According to HSE06 ΔSCF on r2SCAN+rVV10 geometries, a surface Zn atom (bonded to 4 O, and to F of the adsorbate; 1.1 Å below the adsorbate-free surface's top heavy atom) beside intact adsorbed ClF3 on (0001) face of wurtzite-structure ZnO after hydroxylation, carrying 5.6 OH bridges per nm² (coverage 0.92 per nm²) (remark: its lab check passed, but had no case like this; the slab has an unscreened polarization field; partly dissociated, with a bond stretched by over 18%; the slab's own field lowers the top's lines by roughly 0.2 eV against the substrate's; its calibration, in a metal, may not carry over; at best metastable, as a reacted form is lower; a bond of the surface opens) has a core-level Zn 2p3/2 binding energy (from the vacuum level of the adsorbate-free surface, calibrated to one measured line) of 1024.37 eV.